We ran a mean-field microkinetic model on RPBE//rev-vdW-DF2 (worse than guessing on published processes) on Mo thermal ALD on Mo(110) with a CpMoH(CO)3–O2–H2 dosing sequence (doses: 10 Pa for 2 s then 100 Pa for 10 s then 100 Pa for 10 s, with 5 s purges) (remark: this model missed its lab check; the model has no sink for the precursor's carbon, so any that stays limits growth; saturation is unsure, as dense layers rebuild the surface; self-limited growth; growth that counts as self-limited may still rise with the dose) and found that its net Mo gain per ALD cycle at a substrate temperature of 400 °C is 3.1 atoms/nm².